DFT results

Formula & Symmetry & Case & experimental value & Theory & Remark & Result \\
\hline
anatase-type ZrO2 & I41/amd, tetragonal & biaxially strained by +3% in the (001) plane, cell otherwise fixed & - & PET-OMat-S (machine-learned potential) & - & strain energy 31.18 meV per atom; ⟨σ_∥⟩ (tension positive) 10.61 GPa \\
CoNi3 & I4/mmm, tetragonal & [001] axis strained by +3%, remaining dimensions unchanged & unstrained CoNi3 (Fm-3m): ordered moment = 1.9 μB (for Co, neutron diffraction) & LDA & - & density of states within about 0.2 eV of the Fermi energy 1.329 states/eV per atom; average Fermi velocity 2.496 10⁵ m/s; spin polarisation in the vicinity of the Fermi level -73.50 %; largest atomic spin magnetic moment 1.659 μB \\
In4N2PSb & Cm, monoclinic & - & - & r2SCAN+SOC & - & density of states within about 0.2 eV of the Fermi energy 0.153 states/eV per atom \\
Pb2ZrSnO6 & P4/mmm, tetragonal & - & - & PBE & - & lowest q = 0 optical phonon frequency ν_opt (minus sign if imaginary) -103.2 cm⁻¹ \\
LaLuO3 & P3m1, trigonal & - & LaLuO3 (perovskite, Pnma): optical gap = 5.6 eV & PBE0@PBE & - & theoretical direct band gap 6.801 eV \\
KBiHf2O6 & Fm-3m, cubic & - & - & r2SCAN & doubtful & effective mass of electrons 0.28 m_0 \\
rock-salt PbSe & Fm-3m & -1% biaxial strain in the (111) plane & - & PBEsol & - & lowest q = 0 optical phonon frequency ν_opt (minus sign if imaginary) 56.31 cm⁻¹ \\
GeSc2Se2Te2 & Imm2 & -0.5% uniaxial strain along [010] & - & PBEsol & - & lattice parameter a 5.598 Å; cell parameter along the b axis 5.661 Å; c-axis lattice parameter 11.13 Å; density ρ 5.420 g cm⁻³; average nearest-neighbor distance 2.692 Å; minimum first-shell distance around Sc 2.607 Å \\
HfTiAs2Br2 & - & sheet, +2% biaxial strain in its plane & - & PBE & doubtful & valence band maximum below the vacuum level 5.32 eV \\
Si3Ge5 & P-43m, cubic & - & - & PBEsol & - & ΔE_f 0.02 eV atom⁻¹ \\
Sr2HfZrO6 & P4/mmm, tetragonal & at p = 20 GPa & - & WC & - & effective mass of electrons 0.43 m_0 \\
Cd2SSe & P-4m2, tetragonal & +2.4% [100]/[001] shear strain & - & Stillinger-Weber (force field) & - & lowest q = 0 optical phonon frequency ν_opt (minus sign if imaginary) 118.0 cm⁻¹ \\